Simulation summary

fluorinated monoclinic HfO2(-111), with 18.3 F per nm², one impact of a neutral 25 eV Xe atom, incident along the normal, on a line that passes 1.14 Å from F 1.0 Å above the top and 1.30 Å from Hf 0.5 Å below the top, slab at 0 K, depths below the host's highest atom, negative above it by r²SCAN molecular dynamics (remark: the total energy wasn't well conserved; one trajectory, not a mean) -> instantaneous projectile kinetic energy (t = 66.1 fs) 6.04 eV, instantaneous projectile kinetic energy (t = 90.1 fs) 2.87 eV, instantaneous projectile kinetic energy (t = 165.1 fs) 2.70 eV, instantaneous projectile kinetic energy (t = 222.1 fs) 3.80 eV, instantaneous projectile kinetic energy (t = 249.1 fs) 4.02 eV, instantaneous projectile kinetic energy (t = 303.1 fs) 4.08 eV
clean Si(100)-p(2×2) asymmetric-dimer surface after addition of 13.5 F/nm², one impact of a neutral 35 eV Ar atom, normally incident, aimed 0.72 Å from F at height 1.0 Å and 1.81 Å from Si at depth 0.2 Å, substrate temperature 0 K, depths relative to the highest substrate atom, negative above it by r²SCAN molecular dynamics (remark: one trajectory, not a mean) -> instantaneous projectile kinetic energy (t = 32.2 fs) 11.15 eV, instantaneous projectile kinetic energy (t = 42.5 fs) 5.95 eV, instantaneous projectile kinetic energy (t = 77.8 fs) 2.19 eV, instantaneous projectile kinetic energy (t = 129.4 fs) 0.62 eV, instantaneous projectile kinetic energy (t = 198.4 fs) 0.85 eV, instantaneous projectile kinetic energy (t = 258.4 fs) 1.01 eV
clean (100) surface of TiN, one impact of a neutral 5 eV Cl atom, normal incidence, aimed 0.1 Å from the highest Ti atom, along a line passing 0.10 Å from Ti 0.2 Å below the top and 0.10 Å from N 2.2 Å below the top, slab at 0 K, depths measured down from the host's highest atom, negative above it by r²SCAN molecular dynamics (remark: the total energy wasn't well conserved; one trajectory, not a mean) -> instantaneous projectile kinetic energy (t = 76.1 fs) 1.95 eV, instantaneous projectile kinetic energy (t = 97.8 fs) 1.29 eV, instantaneous projectile kinetic energy (t = 170.7 fs) 0.11 eV, instantaneous projectile kinetic energy (t = 223.6 fs) 2.28 eV, instantaneous projectile kinetic energy (t = 292.1 fs) 0.05 eV, instantaneous projectile kinetic energy (t = 367.6 fs) 0.61 eV